DFT results

rev-vdW-DF2 predicts that CH3CH2CH2C(ads) on RhAl(110) with Al/Rh termination has a shortest C–Rh bond length between adsorbate and surface of 1.96 Å and a longest C-C bond length in the adsorbate of 1.54 Å.

HSE06-D3(BJ)//r²SCAN+rVV10 with a CCSD(T) cluster correction predicts that the etch step (*Ge)SiHF2 + HF(g) → *GeH + SiHF3(g) (HF breaking the last Si-Ge back bond) on hydrogen-terminated germanium (111) with one Ge-H bond per top-layer atom (simulation box with 1.25 nm² in-plane area) (remark: r2SCAN+rVV10 missed its lab check on barriers) has a barrier height ΔE‡ above the adsorbed pre-reaction complex of 1.67 eV, an E(TS) − E(separated reactants) of 1.46 eV and a backward barrier from the surface-bound products of 2.91 eV.

HSE06-D3(BJ) on r²SCAN+rVV10 geometries gives a parallel bilayer of BN midway between Ab Bc and Ab Ca stacking (in-plane lattice strained -2% along both axes, site letters run upward, cations lowercase and anions uppercase) (remark: not checked against measurements; sensitive to the layer spacing, which this method didn't relax) an energy relative to Ab Bc stacking of 3.29 meV per unit cell.

ωB97M-V/SMD//B3LYP-D4 with no outer waters gives aqueous [Ni(C2O4)(H2O)4] (octahedral, triplet, ligand bound by 2 carboxyl O; ligand, in any protonation state: oxalate) a Ni charge in Knizia's intrinsic atomic orbital scheme of 1.39 e, an intrinsic atomic orbital charge on the oxalate ligand of -1.74 e, a mean IAO partial charge on the H₂O ligands of 0.09 e, an IAO partial charge of the most positively charged hydrogen atom of 0.434 e and a spin population at the Ni center of 1.77.

r²SCAN with HSE06 band edges predicts that Cu at an interstitial site in monoclinic HfZrO4 (HZO) in P21 (ordered alloy, under the most favorable growth conditions for the defect, Δμ_Cu = 0 eV relative to the elemental phase) (remark: a lower state may be missing; not checked against measurements) has a formation energy at the VBM for charge state +3 of -2.41 eV, a formation energy at the VBM for charge state +2 of -1.65 eV, a formation energy at the VBM for charge state +1 of 0.42 eV, a formation energy at the VBM for charge state 0 of 5.19 eV, a formation energy at the VBM for charge state -1 of 9.38 eV and an energy of defect formation with the Fermi level at the gap centre of 3.27 eV.

PBEsol ΔSCF on r²SCAN+rVV10 geometries predicts that a Mo atom (in F5Mo; bonded to 5 F, and to Ru of the surface) of reacted MoF6 (split into F5Mo (on Al and Ru) and F (on Al and Ru)) on clean RuAl(110) (adsorbate coverage of 1.00 per nm²) (remark: its lab check passed, but had no case like this; its calibration, in a metal, may not carry over; other products may be lower; less sure for a transition metal in a compound) has a Mo 3d5/2 core-level binding energy relative to EF (calibrated against one experimental peak) of 229.92 eV.

r²SCAN+rVV10 gives MoCl5 adsorbed on a full inhibitor layer of 3-hexyne (bound by hexyne + H* → C6H11*; 2.5 per nm²), less one molecule per cell, on a-HfO2 (6.7 OH/nm²) (1.19 nm² of surface per supercell) (remark: one patch of a glass that a learned potential made) a shortest Cl–H distance between the molecule and the surface (Cl in the molecule, H in the surface) of 2.05 Å, a shortest Mo–O distance between the molecule and the surface (Mo in the molecule, O in the surface) of 2.28 Å, a h(Mo) of the precursor above the uppermost heavy atom of the unperturbed layer of -2.2 Å and a net molecular charge in the adsorbed state (Bader partitioning) of -0.90 e.

r²SCAN with HSE06 band edges gives Si on Cu's site in Cu2O in Pn-3m (in the growth that favours it most, with chemical potentials relative to the elements of -5.92 eV for Si and 0 eV for Cu) (remark: not checked against measurements) a formation energy at the VBM for charge state +1 of 5.11 eV and an energy of defect formation with the Fermi level at the gap centre of 6.12 eV.

rev-vdW-DF2 gives an antiparallel bilayer of GaSe in AbbA CbbC stacking (sites lettered from the bottom, anions in capitals) (remark: not checked against measurements) an interlayer shear mode (SM) frequency for rigid layers of 13.8 cm⁻¹ and a rigid-layer breathing mode frequency of 23.7 cm⁻¹.

detailed balance with unit sticking on rev-vdW-DF2 predicts that Ru(chd)(CO)3 adsorbed on Ru/Si-terminated CsCl-type RuSi(110) (chd: 1,3-cyclohexadiene) (remark: this method missed its lab check on binding energies) has a log10(kd/s⁻¹) for desorption at 200 °C of 11.1, a log10(kd/s⁻¹) for desorption at 300 °C of 12.2 and a log10(kd/s⁻¹) for desorption at 400 °C of 13.0.

r²SCAN predicts that Cl on the Sc site in cubic ScAl in Pm-3m (remark: not checked against measurements; may depend on the cell's size) has a relative formation energy of Cl (most stable site = 0) under extreme Sc-rich conditions, at which a native defect forms at no energy cost of 1.86 eV, a relative formation energy of Cl (most stable site = 0) under extreme Al-rich conditions, at which a native defect forms at no energy cost of 0.00 eV and a formation energy relative to the most stable Cl site, at the midpoint of the chemical potential range of 0.92 eV.

HSE06 on r²SCAN+rVV10 geometries predicts that t-phase Hf0.5Zr0.5O2 (space group P42/nmc) with 6.25 cation% Ge (polar-phase (111) in-plane lattice, ε∥ = -1%, this phase in its lowest-energy epitaxial orientation, single quasirandom Hf15Zr15Ge2O64 supercell) (remark: the same calculation in r2SCAN+rVV10 missed its lab check; the tetragonal cell is distorted, and is tetragonal only on average) has a total energy difference with respect to the Pca2_1 ferroelectric film of -18.1 meV per formula unit.

PBE0-D3(BJ)/SMD//B3LYP-D4 predicts that Si–O bond scission by HF in water for the SiH2(OH)–OSiH3 cluster model of hydrogen silsesquioxane (HSQ) (3 additional explicit H₂O, etchant at 1 mol L⁻¹, associative reaction path) (remark: this method missed its lab check) has a ΔGRC relative to isolated reactants (T = 25 °C) of 16.3 kJ/mol, a Gibbs free energy of the first transition state (Si-F bond formation and 2 H transfers) relative to the separated reactants at 25 °C of 44.1 kJ/mol, a free-energy difference at 25 °C (first intermediate, an adduct, minus separated reactants) of 40.5 kJ/mol, a ΔG of the second intermediate vs. separated reactants (adduct, 25 °C) of 31.9 kJ/mol and a ΔG of the product complex vs. separated reactants (25 °C) of 16.4 kJ/mol.

PBE0-D3(BJ)/SMD//B3LYP-D4 gives Si–Cl hydrolysis of SiCl2(OH)-Cl (aqueous, HF-assisted) (3 additional explicit H₂O, etchant at 1 mol L⁻¹, associative reaction path) (remark: this method missed its lab check) a ΔG of the product complex vs. separated reactants (25 °C) of -21.9 kJ/mol.

r²SCAN+rVV10 predicts that Ba-alloyed SrTiO3 perovskite with 1 Ba on the Sr sublattice per 4 formula units ((001) film at -3% biaxial strain, space group Cmm2, pseudocubic axes a ≤ b) (remark: this method missed its lab check; for one orientation of the dopants; the cell is polar, so this may be a frozen ferroelectric's response; r2SCAN+rVV10 missed a lab check of how strain shifts anatase's soft mode; omits the quantum motion that keeps real SrTiO3 non-polar) has an a-axis soft-mode frequency of 173 cm⁻¹, a b-axis soft-mode frequency of 83 cm⁻¹, a soft-mode frequency ωs in the c direction of 77 cm⁻¹, a proportion of the ionic dielectric response along a arising from the soft phonon of 0.14, a Δε_soft/ε_ion along b of 0.22 and a soft-mode share of the c-axis lattice permittivity of 0.37.

ωB97M-V/SMD//B3LYP-D4 gives the aqueous cleavage of the Si-O bond of Si(CH3)3-OSiH3 (a cluster model of a low-k organosilicate) by water (helped by ethylenediamine) (3 further explicit waters, etchant at 1 mol/L, associative path) (remark: this method missed its lab check) an Eel(reactant complex) − Eel(separated reactants) of -30.8 kJ/mol, an electronic energy change from the isolated reactants to the first TS (silicon–oxygen bond formation and hydrogen transfer) of 28.8 kJ/mol, an electronic energy of the intermediate (IM, adduct) relative to the separated-reactant asymptote of 14.0 kJ/mol, an Eel(TS2, Si–O cleavage) − Eel(separated reactants) of 22.7 kJ/mol and an electronic energy of the product complex relative to the isolated reactants of -29.9 kJ/mol.

PBEsol + Boltzmann transport with a constant mean free path gives orthorhombic ZrIr in Cmcm (geometry optimized at the r²SCAN level, axis convention a < c < b) (remark: not checked against measurements) a relative resistivity change in a transverse magnetic field (orbital effect, averaged over three axes, B times mean free path of 100 T nm) of 1.4 %, a relative resistivity change in a transverse magnetic field (orbital effect, averaged over three axes, B times mean free path of 1000 T nm) of 45 %, a longitudinal orbital magnetoresistance Δρ/ρ at Bℓ = 100 T nm, averaged over three axes of 0.51 % and a longitudinal orbital magnetoresistance Δρ/ρ at Bℓ = 1000 T nm, averaged over three axes of 7.6 %.

HSE06 on r²SCAN geometries predicts that an O atom (bonded to 1 In, 1 Ga and 1 Zn at 1.82 to 2.17 Å) in amorphous mixed oxide of indium, gallium and zinc in the atomic proportions 1:3:2 (defect-free quenched configuration #1) (remark: such values missed their lab check; a learned potential made the glass) has a C_Q (e²qQ/h) of ¹⁷O of 5.55 MHz.

transition-state theory on RPBE//r²SCAN+rVV10 gives the reaction SiHCl3(g) + H* → SiHCl2* + HCl(g) (exchange with a surface group; the two bonds swap partners) at a surface Si atom on H-terminated Si(110) (slab model with a 1.25 nm² lateral cell) (remark: not checked against measurements) a log10 of the rate in s⁻¹ per unoccupied site for gas-phase reactant at 1 Torr crossing the barrier at 400 °C of -20.4, a log10 of the rate in s⁻¹ per unoccupied site for gas-phase reactant at 1 Torr crossing the barrier at 600 °C of -15.2, a log10 of the rate in s⁻¹ per unoccupied site for gas-phase reactant at 1 Torr crossing the barrier at 800 °C of -11.9 and a log10 of the rate in s⁻¹ per unoccupied site for gas-phase reactant at 1 Torr crossing the barrier at 1000 °C of -9.6.

r²SCAN on HSE06 geometries predicts that a complex of F at an interstitial site and O at an interstitial site in 4H-silicon carbide (4H polytype, charge 0, spin 1/2, about Cs symmetry, nucleus: Si with 4 C at 1.85 to 1.89 Å, 1.85 Å from the atom with the most spin, mean of 2 alike) (remark: this charge is never the stable one; the isotropic part lacks core polarization) has a ²⁹Si isotropic hf coupling (Axx + Ayy + Azz)/3 of 11.7 MHz and a silicon-29 dipolar hyperfine coupling constant (A∥ − A_iso)/2 of -1.00 MHz.

r²SCAN+rVV10//rev-vdW-DF2 predicts that the transfer of the cyclo[CCHCHCHCH] ligand from adsorbed Co(cyclo[CCHCHCHCH])(CO)2 to the Al/Co-terminated CoAl(110) surface to leave adsorbed Co(CO)2 (remark: the same calculation in rev-vdW-DF2 missed its lab check; the energy of spin polarization is rev-vdW-DF2's; no saddle, and the path may rise further; the slab's lower magnetic state isn't used) has an E_max(proposed path) − E(adsorbed reactant) of 1.59 eV.

ωB97M-V//r²SCAN+rVV10 predicts that the reaction [C2H5O]* + Ru(EtCp)2 → EtCp* + [C2H5O]Ru(EtCp) (Ru(EtCp)2 = bis(ethylcyclopentadienyl)ruthenium) at a full inhibitor layer of ethanol (bound by EtOH + OH* → C2H5O* + H2O; 5.4 per nm²), less one molecule per cell, on a-Al2O3 (7.2 OH/nm²) (1.11 nm² of surface per supercell) (remark: not checked against measurements; one patch of a glass that a learned potential made; the slab has a lower form) has a reaction energy from the separated reactants to the separated products of 3.91 eV.

RPBE ΔSCF on r²SCAN+rVV10 geometries predicts that an F atom (bonded to Si of the surface) of reacted CF2 (split into CF (on Co and Si) and F (on Si)) on bare CoSi2(111), ending in a Si-Co-Si trilayer (coverage 0.91 per nm²) (remark: its lab check passed, but had no case like this; other products may be lower) has a F 1s core-level binding energy relative to EF (calibrated against one experimental peak) of 685.09 eV.

ωB97M-V//r²SCAN+rVV10 predicts that the reaction O-H* + Ru(EtCp)2 → O-Ru(EtCp)* + EtCpH (Ru(EtCp)2 = bis(ethylcyclopentadienyl)ruthenium) at a full inhibitor layer of trimethoxy(propyl)silane (bound by Si(nPr)(OMe)3 + H* → SiC5H13O2* + CH4O; 1.6 per nm²), less one molecule per cell, on a-Ta2O5 (4.7 OH/nm²) (1.27 nm² of surface per supercell) (remark: not checked against measurements; one patch of a glass that a learned potential made; the slab has a lower form) has an energy change of reaction from isolated reactants to adsorbed products of -0.37 eV and a reaction energy from the separated reactants to the separated products of 1.59 eV.